First-principles data

formula	functional	remark	result
Pmmn RuB2(100) on Pnma BaSi2O5(100)	r²SCAN+rVV10 with HSE06 band edges	this method failed a lab check: a barrier's change between two metals on one substrate	electron barrier height 3.73 eV; hole barrier height 2.96 eV
hexagonal molybdenum monocarbide (101̄0) deposited on hexagonal pentatitanium trisilicide (101̄0)	r²SCAN+rVV10	-	work per unit area to separate the interface into two free surfaces 5.01 J/m2; shortest distance across the interface 2.00 Å; CPD 1.61 eV